Calculations on Ba2SrGa2O6 (space group I4/mmm) with r2SCAN+SOC yield a valence-band spin splitting Δ_v of 0.00 meV, a valence-band spin-splitting constant of 0.00 eV Å, a spin splitting of the conduction band of 0.00 meV and a conduction-band spin-splitting coefficient α of 0.00 eV Å.